[r²SCAN+rVV10] otherwise H-terminated AlN(0001), reaction GeH4(g) + NH2* → NH(GeH3)* + H2(g) (exchange with a surface group; the two bonds swap partners) at a surface Al atom, H coverage of 3/4 monolayer, adjacent Al-H group, surface supercell of 1.00 nm² (remark: the surface rearranged as it relaxed): d(Ge–N) at the TS (bond formed) = 2.61 Å, TS distance between the two H atoms that become bonded = 0.85 Å, TS bond length of the Ge–H bond that is cleaved = 1.86 Å, TS bond length of the N–H bond that is cleaved = 1.66 Å, lower bound on the imaginary frequency of the transition state = 925 cm^-1